Computed values

Crystal	Space group	System	Theory	Result	measured
Hf2TiC3	P-3m1	-	LDA	elastic stiffness c33 497.9 GPa; elastic stiffness c44 207.2 GPa; ν (Hill average) 0.209; longitudinal sound velocity v_l (polycrystalline) 6.954 km/s; v_t (polycrystal) 4.216 km/s; Debye characteristic temperature from elastic data 619.0 K	-
TaNbC	P3m1	1/1 superlattice	r2SCAN	heat of formation -0.68 eV atom⁻¹	-
LaIrSi3	I4mm	(001)-plane biaxial strain: +1%	PW91	calculated bandgap 0.00 eV	unstrained LaIrSi3 (I4mm): band gap = 0 eV (a metal, no gap)
LiYS2	R-3m	-	LDA	calculated direct band gap 2.713 eV	-